First-principles data

Calculations on rhombohedral NbV3Te8 (R-3m, no. 166) with BEEF-vdW yield a DOS near EF (about ±0.4 eV) of 0.735 states/eV per atom, a near-EF spin polarization of 35.46 % and a largest local spin magnetic moment μ_spin of 1.239 μB.
Calculations on a neutral H interstitial in Hf10PtSb5 (C2) (32-atom cell) with PBEsol yield a DOS near EF (about ±0.4 eV) of 0.615 states/eV per atom.
Calculations on tetragonal CaNbPd6 (P4/mmm, no. 123) with r2SCAN (remark: doubtful) yield a DOS near EF (about ±0.4 eV) of 0.387 states/eV per atom.
With r2SCAN+rVV10, we obtain for Pt substituting for Ir (Pt_Ir) (next to 6 Ir, 2 Ru and 5 Si) in orthorhombic RuIr3Si2 (Pmc21, no. 26) (1-in-12 replacement) a DOS near EF (about ±0.4 eV) of 0.456 states/eV per atom.
With PBEsol, we obtain for orthorhombic Fe3Co4 (Fmmm, no. 69) a DOS near EF (about ±0.4 eV) of 1.088 states/eV per atom, a near-EF spin polarization of -20.06 % and a largest local spin magnetic moment μ_spin of 2.483 μB.
Calculations on neutral antisite Nb on the Ru sublattice (Nb_Ru) in cubic Nb6RuIn (Pm-3, no. 200) (32 atoms per supercell) with PBEsol yield a DOS near EF (about ±0.4 eV) of 0.755 states/eV per atom.
With TM, we obtain for Sr4Bi2Sb (I-42d) a DOS near EF (about ±0.4 eV) of 0.745 states/eV per atom.
With r2SCAN, we obtain for hexagonal Ti3Ni13 (P-6m2, no. 187) a DOS near EF (about ±0.4 eV) of 0.783 states/eV per atom, a near-EF spin polarization of -51.66 % and a largest local spin magnetic moment μ_spin of 0.959 μB.
With r2SCAN+rVV10, we obtain for monoclinic AgCuSnTe3 (P21/m, no. 11) a DOS near EF (about ±0.4 eV) of 0.477 states/eV per atom.
With optB86b-vdW, we obtain for tetragonal VCuGa2 (P4/mmm, no. 123) a DOS near EF (about ±0.4 eV) of 0.427 states/eV per atom.
Calculations on neutral C at an interstitial site (C_i) in trigonal Sc2HfN3 (P-3m1, no. 164) (24 atoms per supercell) with WC yield a DOS near EF (about ±0.4 eV) of 0.195 states/eV per atom.
Calculations on In substituting for Ge (In_Ge) in tetragonal Hf3Ge2 (P4/mbm, no. 127) (1-in-12 replacement) with r2SCAN+SOC yield a DOS near EF (about ±0.4 eV) of 0.629 states/eV per atom.
With LDA, we obtain for a neutral La vacancy (next to 4 As and 2 Se) in La4As3Se (P2/c) (32-atom cell) a DOS near EF (about ±0.4 eV) of 0.202 states/eV per atom.
With PBEsol, we obtain for a neutral Nb-on-Al antisite in Hf2NbAl (P4/mmm) (32-atom cell) a DOS near EF (about ±0.4 eV) of 1.005 states/eV per atom.
With r2SCAN, we obtain for tetragonal TiRu2Ni (P4/mmm, no. 123) a DOS near EF (about ±0.4 eV) of 0.907 states/eV per atom.
Calculations on neutral H at an interstitial site (H_i) in rhombohedral Zr4NbN5 (R-3m, no. 166) (30 atoms per supercell) with PBEsol yield a DOS near EF (about ±0.4 eV) of 0.319 states/eV per atom.
With r2SCAN+SOC, we obtain for V3Mo5N8 (P2/m) a DOS near EF (about ±0.4 eV) of 0.363 states/eV per atom.
Calculations on neutral antisite W on the Se sublattice (W_Se) (next to 2 Ta and 1 W) in orthorhombic TaWSe4 (Pmma, no. 51) (24 atoms per supercell) with optB88-vdW yield a DOS near EF (about ±0.4 eV) of 0.335 states/eV per atom.
With rSCAN, we obtain for NiAg2Al3 (P-6m2) a DOS near EF (about ±0.4 eV) of 0.296 states/eV per atom.
With r2SCAN, we obtain for Ni substituting for Zn (Ni_Zn) (14-fold site) in tetragonal Pd4Zn2GaSn (P4/mmm, no. 123) (1-in-8 replacement) a DOS near EF (about ±0.4 eV) of 0.396 states/eV per atom.
With PBEsol, we obtain for MnPt8 (I4/mmm) a DOS near EF (about ±0.4 eV) of 1.158 states/eV per atom, a near-EF spin polarization of 23.69 % and a largest local spin magnetic moment μ_spin of 3.617 μB.
Calculations on Ni substituting for Mn (Ni_Mn) in tetragonal MnB (I41/amd, no. 141) (1-in-16 replacement) with N12 yield a DOS near EF (about ±0.4 eV) of 0.713 states/eV per atom, a near-EF spin polarization of 20.69 %, a total magnetization of the cell of 24.94 μB and a largest local spin magnetic moment μ_spin of 1.795 μB.
Calculations on Tl2TcF6 (P-3m1) with LAK (remark: doubtful: the average over energy may be far from the value at the Fermi level itself, and can even change the other way) yield a DOS near EF (about ±0.4 eV) of 0.927 states/eV per atom.
Calculations on a neutral Ga vacancy (V_Ga) (next to 1 N) in trigonal Ga3N2P (P3m1, no. 156) (24 atoms per supercell) with TM yield a DOS near EF (about ±0.4 eV) of 0.184 states/eV per atom.
With r2SCAN, we obtain for orthorhombic YScPd2 (Immm, no. 71) a DOS near EF (about ±0.4 eV) of 0.628 states/eV per atom.
With PBEsol, we obtain for trigonal Mn4FeGe3 (P-31m, no. 162) a DOS near EF (about ±0.4 eV) of 0.735 states/eV per atom, a near-EF spin polarization of -30.92 % and a largest local spin magnetic moment μ_spin of 2.905 μB.
Calculations on triclinic Rh3Ga5 (P-1, no. 2) with mBEEF yield a DOS near EF (about ±0.4 eV) of 0.272 states/eV per atom.
With HISS, we obtain for a neutral P-on-S antisite in Y8As3PS3 (R-3m) (30-atom cell) a DOS near EF (about ±0.4 eV) of 0.305 states/eV per atom.
Calculations on B substituting for C (B_C) (next to 3 Nb and 3 V) in trigonal TaNb4VC3 (P3m1, no. 156) (1-in-12 replacement) with HSE06 yield a DOS near EF (about ±0.4 eV) of 0.282 states/eV per atom.
With LDA, we obtain for neutral He at an interstitial site (He_i) in D019 TiAl3 (48 atoms per supercell) a DOS near EF (about ±0.4 eV) of 0.560 states/eV per atom.
Calculations on Mg3Y2Au2 (Cmmm) with rev-vdW-DF2 yield a DOS near EF (about ±0.4 eV) of 0.588 states/eV per atom.
With r2SCAN, we obtain for orthorhombic Ca2IrPtN2 (Pmmm, no. 47) a DOS near EF (about ±0.4 eV) of 0.290 states/eV per atom.